| formula | space group | case | method | remark | result |
|---|---|---|---|---|---|
| HfAlN | P4/nmm | - | hybrid DFT (HSE06) | - | mean atomic volume 13.4 Å^3/atom |
| Ca1 Mn2 P2 | I4/mmm | - | PBEsol+DMFT | - | maximum PM-phase persistent d-shell moment 1.007 μB; max. instantaneous d moment 2.114 μB; quasi-particle mass in units of the bare band mass 2.357 |
| Cr1 N1 Ti2 | P63/mmc | - | DFT (r2SCAN) | - | mean atomic volume 12.8 Å^3/atom |
| C1 Pb4 Si7 | P3m1 | - | hybrid DFT (HSE06) | - | ΔEf 0.72 eV/atom |
| In4 N1 P2 Sb1 | Pmm2 | - | DFT (PBEsol) | - | ΘD (elastic) 256.6 K |
| Mg4Pd3Zn | R-3m | - | DFT (r2SCAN) | - | crystallographic density Dx 6.231 g/cc; mean distance to the closest neighbouring atom 2.728 Å; length of lattice vector a 4.486 Å; c 22.11 Å; average Zn-site bond length (8 nearest neighbors) 2.778 Å |
| Ag2 Ga1 S4 Sc1 | I-42m | - | DFT (r2SCAN) | - | ΔEf -0.94 eV/atom |
| W3Mo2Ru3 | Pm | at 20 GPa | rSCAN | - | calculated bandgap energy 0.00 eV |
| FeCo2Ni2 | R3m | +0.75% biaxial strain in the (0001) plane | MEAM (force field) | - | mean atomic volume 11.3 Å^3/atom |
| Cd2 K2 Sr1 Te4 | C2/m | -2.4% (010) biaxial strain, out-of-plane dimension fixed | mBEEF | - | calculated bandgap energy 1.76 eV |
| SrAgAl3Ga3 | P4mm | -1% biaxial strain in the (100) plane | DFT (r2SCAN) | - | mean atomic volume 20.1 Å^3/atom |
| In1 Ir2 Y1 | P63/mmc | uniaxial strain ∥ [1-100]: +3% | PET-MAD-S 1.6 (machine-learned potential) | - | energy difference ΔE with respect to the unstrained lattice 5.961 meV/atom; uniaxial stress (tension positive) 3.217 GPa |
| CuNiPt2 | P-1 | - | DFT (r2SCAN) | doubtful | ΔEf -0.10 eV/atom |
| Co2 Nb1 Zr2 | Immm | - | PET-OMat-S (machine-learned potential) | - | bulk elastic modulus 151 GPa |
| Co2 Ga3 Pt1 | P4/mmm | - | RPA@r²SCAN | doubtful: it includes the strain energy of another functional's geometry | ΔEf -0.34 eV/atom |
| Co4 Ga2 Ni1 Rh1 | R-3m | - | DFT (r2SCAN) | - | mean density of states in a window of roughly ±0.2 eV centred on EF 0.526 states/eV per atom; spin polarization near the Fermi level -35.01 %; maximum spin magnetic moment on a single atom 1.644 μB |